{"formula": "gallium phosphide", "case": "Zn interstitial defect (Zn(i)), at the lowest point of the migration energy curve", "xc": "PBEsol", "remark": "not checked against measurements", "principal value of the isotropic elastic dipole tensor, P, for q = +2 and EF = E_VBM (positive = expansive) [eV]": 9.0}